First-principles data

When Ca replacing Ru at the coherent twin interface with (111) twin plane in elemental ruthenium (space group #225) is calculated with PBEsol on r2SCAN geometries (remark: not checked against measurements; the reference site may not be converged), the segregation energy (on the site nearest the fault plane, negative if bound) is 0.432 eV and the segregation energy (on the lowest site near the fault, negative if bound) is -0.161 eV.